DFT results

La2PdAs (space group Cmcm)
functional: r2SCAN
density of electronic states g(E) within roughly 0.4 eV on either side of the Fermi level: 0.576 states/eV per atom

Sr2Zn4InAl3 (space group P-4m2), neutral Sr interstitial, 30-atom cell
functional: rev-vdW-DF2
density of electronic states g(E) within roughly 0.4 eV on either side of the Fermi level: 0.385 states/eV per atom

YCu4 (space group I4/mmm), Lu substituting for Y, 25% Lu
functional: r2SCAN
density of electronic states g(E) within roughly 0.4 eV on either side of the Fermi level: 0.427 states/eV per atom

Ti6C5O (space group C2/m, monoclinic)
functional: vdW-DF3-opt1
density of electronic states g(E) within roughly 0.4 eV on either side of the Fermi level: 0.282 states/eV per atom

B5N4As (space group Imm2), Cd substituting for B (next to 4 N), 1 in 25
functional: GFN1-xTB (tight binding)
density of electronic states g(E) within roughly 0.4 eV on either side of the Fermi level: 0.042 states/eV per atom

SrCo2Ga2 (space group I4/mmm, tetragonal)
functional: HSE06
density of electronic states g(E) within roughly 0.4 eV on either side of the Fermi level: 0.296 states/eV per atom

D03 Fe3Al, Ga substituting for Fe (next to 8 Fe), doped with 16.7% gallium
functional: PBEsol
density of electronic states g(E) within roughly 0.4 eV on either side of the Fermi level: 1.016 states/eV per atom
spin polarisation near the Fermi level: 3.48 %
net μ_spin per cell: 2.656 μB
largest local spin magnetic moment μ_spin: 2.017 μB

Pd9AuSn2 (space group P4/mmm), neutral Sn vacancy, 24-atom cell
functional: mTASK
density of electronic states g(E) within roughly 0.4 eV on either side of the Fermi level: 0.823 states/eV per atom

Sr4Pt3P (space group Pmm2), Hf substituting for Sr (next to 4 P and 3 Pt), 1 in 16
functional: GAM
density of electronic states g(E) within roughly 0.4 eV on either side of the Fermi level: 0.424 states/eV per atom

Ta3SiGe4 (space group P-43m, cubic)
functional: HSE06
density of electronic states g(E) within roughly 0.4 eV on either side of the Fermi level: 0.547 states/eV per atom

Sc6InGa (space group P4/mmm, tetragonal), Si substituting for Ga, 1 out of 4
functional: HSE06
density of electronic states g(E) within roughly 0.4 eV on either side of the Fermi level: 1.063 states/eV per atom

TiN (space group P-62m, hexagonal)
functional: MS0
density of electronic states g(E) within roughly 0.4 eV on either side of the Fermi level: 0.632 states/eV per atom

MgCoZn11 (space group P-1, triclinic), neutral Zn vacancy (next to 1 Co, 1 Mg and 12 Zn), cell size N_atoms = 26
functional: PBEsol
remark: doubtful: a label or description may not fit the structure that was computed
density of electronic states g(E) within roughly 0.4 eV on either side of the Fermi level: 0.337 states/eV per atom

Mo3Rh5 (space group Amm2, orthorhombic), W substituting for Mo (site 3 of 3), 1 out of 12
functional: r2SCAN+rVV10
density of electronic states g(E) within roughly 0.4 eV on either side of the Fermi level: 0.744 states/eV per atom

PdAl6Ge2 (space group P31m, trigonal), neutral Al vacancy (12-fold site), cell size N_atoms = 27
functional: r2SCAN
density of electronic states g(E) within roughly 0.4 eV on either side of the Fermi level: 0.233 states/eV per atom

LaRhNiSi2 (space group I-4m2)
functional: r2SCAN
density of electronic states g(E) within roughly 0.4 eV on either side of the Fermi level: 0.764 states/eV per atom